Calculations on orthorhombic Na₂SnBrCl₃ (Imm2, No. 44) with r²SCAN+rVV10 yield a shear modulus μ of 10 GPa and a Young's modulus of elasticity of 27 GPa. Calculations on rhombohedral AgAuCl₂ (silver gold chloride) (R3̄m, No. 166) with HSEsol yield a net magnetic moment μ of 0.00 μ_B/atom. Calculations on SrRhGeH (P4/mmm) with r2SCAN yield a net transport spin polarization along the majority-spin direction of 0.00 %, an ωp,min over all directions of 0.51 eV, a highest Drude plasma frequency along any direction of 2.95 eV, a ρλ product of 41.1 10⁻¹⁶ Ω m², a resistivity–mean free path product along the most favorable axis of 28.0 10⁻¹⁶ Ω m² and a resistivity × electron MFP, worst axis of 631.6 10⁻¹⁶ Ω m². Calculations on cubic Sr₆Sn₂NH (Fm3̄m, No. 225) (temperature: 600, bands: hse06, carriers: holes, doping: 19) with AMSET without the carriers' screening of phonons (r²SCAN's bands fitted to HSE06's, with spin-orbit coupling) yield a p-type Seebeck coefficient S (10¹⁹ cm⁻³, 600 K, AMSET) of 292 uV/K, a maximum p-type power factor at 600 K from AMSET of 14.8 μW/(cm K²), a p-type PF_max (AMSET, best axis, 600 K) of 14.8 μW/(cm K²), a p-type power factor anisotropy at 600 K (AMSET, best-axis peak over worst-axis value at the same doping) of 1.0 and a p-type zT_max at 600 K for an assumed κ_lat of 0.56.